formula  space group  method  volume [Å³/atom]
trigonal ScHf₂N₃  #164  r2SCAN+SOC  11.5